Task: estimate the r²SCAN result for Y₄CSe₃ (Cmmm, No. 65).
Answer: field gradient Vzz (C) -0.28 ×10²¹ V/m² and field gradient's asymmetry (C) 0.34

Q: What does HSE give for Cs₃Cr₂Br₇ (I4/mmm, No. 139)?
A: The theoretical band gap is 0.2 eV.

Task: estimate the r²SCAN+rVV10 result for the 99Ru Mössbauer resonance in Y₇RuI₁₂ (R3̄, No. 148).
Answer: isomer shift against Ru metal (Ru) 0.51 mm/s, quadrupole coupling (Ru) 1.04 mm/s, field gradient Vzz (Ru) 13.4 ×10²¹ V/m² and field gradient's asymmetry (Ru) 0.00

Task: estimate the r²SCAN result for ErNiAl (P6̄2m, No. 189).
Answer: absorption of a small sphere in water (400 to 700 nm) 15 μm²/μm³ and absorption of a small sphere in water (700 to 1350 nm) 7.0 μm²/μm³

Task: estimate the r²SCAN result for SrZn₂Al₅ (Immm, No. 71).
Answer: resistivity times mean free path along worst axis 37.8 ×10⁻¹⁶ Ω m²

Task: estimate the r²SCAN result for Ag₂Au₃Zn₄ (C2/m, No. 12).
Answer: bulk modulus 121 GPa

Q: What does r²SCAN+U give for NiGa₂CrO₆ (C2/c, No. 15)?
A: The magnetisation is 0.44 T and the spin polarisation at Fermi level is 100 %.

Q: What does r²SCAN give for Pr₇Co₆Al₇ (P4/mbm, No. 127)?
A: The plasma frequency is 1.05 eV, the rms Fermi velocity is 1.34 ×10⁵ m/s, the resistivity times mean free path is 65.2 ×10⁻¹⁶ Ω m², the lowest plasma frequency is 1.03 eV, the highest plasma frequency is 1.09 eV and the resistivity times mean free path along best axis is 62.6 ×10⁻¹⁶ Ω m².